Calculated properties

Crystal, Symmetry, Theory, Remark, Pt3ZnSb2–Pt3ZnPb2 mixing energy (Cmcm endmembers as reference) [meV per atom]
orthorhombic Pt3ZnPbSb, "Amm2, No. 38", optB88-vdW, doubtful: it includes the strain energy of another functional's geometry, 5.655